Simulation summary

1. Ti6O (P-31c): HSE03 density of states within about 0.4 eV of the Fermi level 0.532 states/eV per atom
2. Ru3GeSi2 (P4/mmm), (110) surface, thickness t = 8.3 Å: r2SCAN work function 4.9 eV
3. Zr2VS4Te2 (Cm), two-dimensional structure, 2-layer: r2SCAN+D3(BJ) net magnetic moment 0.2 μB/atom
4. La2Ir2Pt4Zn (C2/m): PBEsol formation energy -0.6 eV/atom
5. Sc8As3Te3Se (R-3m), neutral point defect H_i, calculated in a cell of 30 atoms: HSE06 density of states within about 0.4 eV of the Fermi level 0.417 states/eV per atom
6. CaRu2GeAs (I4mm): LDA density of states within about 0.2 eV of the Fermi level 0.550 states/eV per atom
7. UPS (P4/nmm), neutral point defect V_U, pure-element reservoirs, 24-atom supercell: PBEsol formation energy 2.8 eV
8. TiSe2 (C2/m), point defect Ta_Ti, 1 out of 12: HSE06+D3(BJ) density of states within about 0.4 eV of the Fermi level 0.235 states/eV per atom